Simulation summary

MACE-MPA-0 (machine-learned potential) gives In4Al2NAs5 [Pm, no. 6] (remark: without LO-TO splitting) an ω_max(Γ) of 449 cm⁻¹.

PET-OMAD-S+D3(BJ) (machine-learned potential) gives C2ClNO [P-1, no. 2] (remark: without LO-TO splitting) an ω_max(Γ) of 2259 cm⁻¹.